DFT results

Formula & Symmetry & Case & Method & Remark & Result \\
\hline
amorphous Si$_{3}$N$_{4}$ surface bearing 4.3 F nm⁻² and 4.3 NH nm⁻² & - & C atom (bonded to H and 2 C; one of 3 alike) of intact adsorbed pyridine, adsorbate coverage of 0.86 per nm² & r2SCAN on r2SCAN+rVV10 geometries & one small patch, and a learned potential made the glass; the surface is metastable, as it has a lower form; less sure, as electrons probably drifted into a level that the hole pulls down & Bader charge on core-ionised C, counting the hole's positive charge -1.22 e; Bader electron gain ΔN of the adsorbate in response to core ionization (overestimates the transferred charge) 0.24 \\
w-AlN & - & $\mathrm{Zn_{Al}}$–$\mathrm{Be_{Al}}$ center, charge -1, spin 1/2, about Cs symmetry, nucleus: Zn with 4 N at 1.96 to 2.24 Å, part of the defect, 2.24 Å from the atom with the most spin & HSE06 & the isotropic part lacks core polarization & a$_{iso}$(⁶⁷Zn) -45.6 MHz; ⁶⁷Zn anisotropic hyperfine constant b (A∥ = a + 2b) 8.39 MHz \\
zincblende GaSb & F$\bar{4}$3m, cubic & $\mathrm{B_{i}}$ center, lowest-energy state along the hop path & HSE06 & a rival form or path lies close; not checked against measurements & relaxation volume at charge +1, Fermi level at the top of the valence band 12.7 Å^3; relaxation volume of the defect with charge +1, electron chemical potential at the CBM 37.2 Å^3 \\
Ru-Ti compound RuTi & Pm$\bar{3}$m, cubic & In diffusion by exchange with a vacancy, substitutional on the Ru site, paired with V_Ru & PBEsol on r2SCAN geometries & not checked against measurements; a structure wasn't relaxed in its final electronic state; an upper bound; activation energies built on it missed their lab check & migration energy for three-dimensional diffusion 4.07 eV; highest saddle-point energy for solute jumps, relative to the most stable solute–vacancy pair 1.42 eV \\
amorphous In-Ga-Zn-O (In:Ga:Zn = 3:1:1) & - & O atom (neighbours Ga at 1.85 Å (which has 4 O), Ga at 1.88 Å (5 O), Ga at 1.99 Å (5 O)), quenched sample no. 7, free of defects, convolved with a 1 eV broadening function, energies calibrated on the observed peak of ZnO & r2SCAN with half a core hole & not checked against measurements; a learned potential made the glass & O K-edge absorption intensity at the top of peak 1 of 2 (as a cross section) 1.27 Mb; O K-edge XAS peak cross-section (peak 2 of 2) 0.81 Mb \\
Ge-substituted InSb (F-43m, 3.12% Ge occupancy on the In site, 4.5×10²⁰ cm⁻³) & - & neutral dopants in a periodic supercell, lattice constants fixed at the undoped r2SCAN+rVV10 values, without SOC & TASK on r2SCAN geometries & the same calculation in HSE06 missed its lab check; the sampled k-points may miss some valleys & shift of the absorption edge to higher energy in the dopant-free host with the same number of extra electrons in jellium 1.075 eV; m*$_{opt}$ (undoped host + jellium, same electron concentration) 0.191 m_0; unscreened plasma frequency of the undoped host with the same number of electrons in a jellium background 1.80 eV \\
O out-diffusion at the Al-terminated (110) face of γ-TiAl & - & indices of the four-atom cell, the most weakly bound atom of an adsorbed layer of 10.2 O atoms/nm² (7 per cell), with the others left on the surface, from its most stable site 2.15 to 5 Å deep to that up to 2.15 Å deep & r2SCAN+rVV10 + harmonic transition-state theory on rescaled rev-vdW-DF2 geometries and vibrations & not checked against measurements; the slab may have a lower magnetic state & log₁₀(k/s⁻¹) at 200 °C 2.0; log₁₀(k/s⁻¹) at 300 °C 4.0; log₁₀(k/s⁻¹) at 400 °C 5.3 \\
hydroxylated monoclinic ZrO$_{2}$ (001) facet with 7.5 μ-OH groups per nm² & - & surface O atom (bonded to 2 Zr, and to Al of the adsorbate; 0.2 Å below the adsorbate-free surface's top heavy atom) beside the adsorbed product of the step O-H* + AlMe2(OiPr) → O-AlMe(OiPr)* + CH4, adsorbate coverage of 0.93 per nm² & HSE06 ΔSCF on r2SCAN+rVV10 geometries & its lab check passed, but had no case like this; the product may have lower forms & E$_{B}$(O 1s) (adsorbate-free surface E$_{vac}$ = 0, calibrated to one experimental line) 535.47 eV; O 1s relative binding energy (substrate line set to zero) 0.42 eV \\
reaction MoH2Cp2* + H* → MoH2(Cp)* + CpH* on Si-terminated Mo5Si3(110) & - & - & harmonic transition-state theory on r2SCAN+rVV10//rev-vdW-DF2 & the same calculation in rev-vdW-DF2 missed its lab check on barriers; the path may rise further; only an estimate, as no saddle converged & log10 k$_{fwd}$ (s⁻¹ per site, unit coverages) at 200 °C -1.8; log10 k$_{fwd}$ (s⁻¹ per site, unit coverages) at 300 °C 1.0; log10 k$_{fwd}$ (s⁻¹ per site, unit coverages) at 400 °C 3.0; log10 of the reverse reaction rate per site in s⁻¹ at unit coverages and 300 °C -14.6 \\
B4 ZnO & - & $\mathrm{V_{Zn}}$–$\mathrm{In_{Zn}}$ center, spin-polarized, total moment 2 μB at charge state +1 and 1 μB at charge state 0 & HSE06 & - & donor level (+/0) above E$_{v}$ 0.44 eV; donor level (+/0) below E$_{c}$ 2.10 eV \\
(CH3)2NNH2 adsorbed on a Ru(0001) slab already carrying 3.1 Me-amd per nm² & - & 1.59 nm² cell, Me-amd: N,N'-dimethylacetamidinate & rev-vdW-DF2 & this method missed its lab check on clean surfaces; the clean surface's cell may differ in width & weakening of adsorption relative to the clean surface (positive if weaker) 1.46 eV \\
perovskite BaZrO$_{3}$:Zn,La (1 Zn_Zr + 2 La_Ba per 8 f.u.) & - & lowest-energy config. found, stress = 0, SG P1, pseudocubic a ≤ b ≤ c & LDA & not checked against measurements; includes local shifts around the defects & average polar displacement of Zr along a 0.007 Å; average polar displacement of Zr along b 0.011 Å; average Zr polar off-centering along c 0.027 Å \\
corundum (Al$_{2}$O$_{3}$) & - & $\mathrm{La_{Al}}$–$\mathrm{F_{O}}$ center, charge 0, spin 1/2, about C1 symmetry, nucleus: O with 4 Al at 1.87 to 2.01 Å, 1.9 Å from the atom with the most spin & r2SCAN on HSE06 geometries & this charge is never the stable one & ¹⁷O quadrupole coupling constant 1.67 MHz; Voronoi atomic spin population ρ 0.050 electrons \\
wurtzite GaN & P6$_{3}$mc, hexagonal & $\mathrm{N_{i}}$–$\mathrm{B_{Ga}}$ center, charge 0, Cs symmetry, local vibrational mode: the 5th highest of 10 & r2SCAN & may lie within the host's longitudinal optical band & mode kinetic energy fraction on N at 1.66 Å from the defect's B 0.34; kinetic energy distribution (KED) fraction for the B atom in the defect 0.18; normalised kinetic energy distribution (KED) weight in the mode for a neighbouring N atom 1.36 Å away from the defect's N 0.10; KE(N)/KE(mode) for N at 1.64 Å from defect B (higher ratio of 2 such atoms) 0.09; proportion of the vibrational mode's kinetic energy carried by an N neighbour 1.64 Å away from the B of the defect (lesser share of 2 such neighbours) 0.09; kinetic energy distribution (KED) fraction for the N atom in the defect 0.05 \\
Al$_{2}$O$_{3}$ on (110)-oriented In$_{0.5}$Ga$_{0.5}$As & - & As atom (bonded to 1 F at 1.89 Å, 1 Ga at 2.41 Å and 1 In at 2.65 Å; bonded to the added F; 0.7 Å into the In0.5Ga0.5As from the interface) at an As dangling bond (backed by two Ga and one In) with added F (charge 0; 0.9 Å into the In0.5Ga0.5As from the interface) in a stack & HSE06 ΔSCF & atoms' shifts narrowly missed their lab check; one small model of the interface; the alloy is an ordered stand-in & ΔBE(As 3d) vs. the interior average of defect-free In$_{0.5}$Ga$_{0.5}$As 1.39 eV \\
the aqueous cleavage of the Si-O bond of Si(OH)F2-OH by F⁻ & - & 3 further explicit waters, etchant at 1 mol/L, associative path & ωB97M-V/SMD//B3LYP-D4 & this method missed its lab check; in ωB97M-V/SMD it lies below a neighboring minimum, so is no barrier from that side & G(TS2, 2 H transfers) − G(separated reactants) at 25 °C 63.8 kJ mol⁻¹; ΔG(isolated reactants → TS3) at 25 °C with Si-O bond breaking and H transfer in TS3 64.4 kJ mol⁻¹ \\